First-principles data

CsSbTe2 [R3m] was studied in PET-OMat-S (machine-learned potential), where its bulk modulus equals 22 GPa.
iron cobalt aluminum silicide (Fe5CoAl3Si3) [Imm2] was studied in PBEsol, where its bulk modulus equals 234 GPa.
Ti2CuPb [P4/mmm] was studied in PET-OMat-S (machine-learned potential), where its bulk modulus equals 101 GPa.
Within B3LYP, CaFeS2O8 [C2/m] is found to have a bulk modulus of 56 GPa.
Within PBEsol, magnesium zinc cadmium telluride (MgZn3CdTe5) [P1] is found to have a bulk modulus of 45 GPa.
lithium magnesium phosphide (LiMgP) [R-3m] was studied in PBEsol, where its bulk modulus equals 51 GPa.
Within SevenNet-l3i5 (machine-learned potential), SrCoO6I [P312] is found to have a bulk modulus of 64 GPa.
Within MACE-MPA-0+D3(BJ) (machine-learned potential), CaSiGeO5 [C2/c] is found to have a bulk modulus of 146 GPa.
Within PET-OMAD-S (machine-learned potential), KCu2BiCl6 [R-3] is found to have a bulk modulus of 17 GPa.
Within PBEsol, half-Heusler ZrIrAs [F-43m] is found to have a bulk modulus of 173 GPa.
Within MACE-MPA-0 (machine-learned potential), Cd3Zn3O2Te4 [Cm] is found to have a bulk modulus of 31 GPa.
Within HSE06+D3(BJ), ordered NbS1.25Se0.75 [P3m1] is found to have a bulk modulus of 62 GPa.
Within PET-OMat-S (machine-learned potential), indium gallium aluminum arsenide (In3Ga2AlAs6) [Pmm2] is found to have a bulk modulus of 54 GPa.
zirconium titanium niobium germanide (Zr4TiNb3Ge4) [I-42m] was studied in PBEsol, where its bulk modulus equals 153 GPa.
Within EAM (force field), TiMo2Cu [F-43m] is found to have a bulk modulus of 150 GPa.
Within SevenNet-0 (machine-learned potential), rubidium potassium platinum fluoride (RbKPtF6) [P312] is found to have a bulk modulus of 16 GPa.
Within PBEsol, scandium rhodium copper silicide (ScRhCuSi) [F-43m] is found to have a bulk modulus of 165 GPa.
intermetallic Ta5Pt [Cmmm] was studied in HSE06, where its bulk modulus equals 226 GPa.
GaAlB2As4 [Amm2] was studied in LDA, where its bulk modulus equals 102 GPa.
Zn2BiSbO6 [R-3] was studied in HISS, where its bulk modulus equals 163 GPa.
Within HSE06, intermetallic Co2MnIn [Fm-3m] (remark: doubtful) is found to have a bulk modulus of 88 GPa.
Within LDA, lead titanium fluoride (Pb2TiF8) [C2/m] is found to have a bulk modulus of 83 GPa.
Within PBEsol, intermetallic SrMg6In2 [P4/mmm] is found to have a bulk modulus of 38 GPa.
Within PET-OMat-S (machine-learned potential), SrPbWMoO8 [I-4] is found to have a bulk modulus of 64 GPa.
Within PBEsol, intermetallic V2Os [P-3m1] is found to have a bulk modulus of 285 GPa.
titanium molybdenum tungsten carbide (Ti2Mo3WC3) [P3m1] was studied in PBEsol, where its bulk modulus equals 254 GPa.
sodium iron selenide (NaFeSe3) [R-3] was studied in PBEsol, where its bulk modulus equals 37 GPa.
In3GaAlAs5 [Cm] was studied in r2SCAN, where its bulk modulus equals 64 GPa.
Within HSE06, intermetallic WRu2Ga [P4/mmm] is found to have a bulk modulus of 285 GPa.
calcium palladium gallium silicide (CaPdGa2Si) [I4mm] was studied in PET-OMat-S (machine-learned potential), where its bulk modulus equals 74 GPa.
V4C2SSe [P-6m2] was studied in MACE-MPA-0 (machine-learned potential), where its bulk modulus equals 152 GPa.
Within SevenNet-l3i5 (machine-learned potential), Ti2SiSb3 [P-4m2] is found to have a bulk modulus of 90 GPa.